Computed values

optB88-vdW on rev-vdW-DF2 geometries run on (111) face of bare palladium, ordered monolayer of the carboxylic acid C11H5F17O2 (R-COOH → RCOO* + ½ H2, R = 1H,1H,2H,2H-perfluorodecyl), 3.05 molecules per nm², 1 per cell (remark: not checked against measurements; r2SCAN+rVV10's magnetism here may be an artefact) finished: energy change per molecule on reaction of the gas with the uncoated surface (negative if energy is released) = -1.51 eV